Computed values

Si: silicon with 1 N and 2 S added, and 4 Si removed, in charge state +1, structure f0fcea by r²SCAN => E − E_initial -0.68 eV